At the r2SCAN+rVV10 level, silver (111) surface, bare before adsorption, with 6.9 × 10¹⁴ N atoms/cm² adsorbed (0.86 nm² supercell) (remark: a rebuilt layer, which a real surface needn't reach; from a provisional projection) shows an average ICOHP(N–Ag) (added N bound to 6 Ag, one or more of which sit over 0.6 Å above it) of -1.96 eV and a mean N–Ag bond index ICOBI for added N located more than 0.6 Å below the topmost of its 6 bonded Ag of 0.26.